TiAl [P4/mmm], randomly placed interstitial O atoms, 2.9 per 100 lattice sites, atoms at rest, averaged over directions by PBEsol + Kubo-Greenwood (remark: not checked against measurements) => residual electrical resistivity 36.8 μΩ·cm, specific residual resistivity of the defects ρ$_{0}$/c 13 μΩ cm per % of sites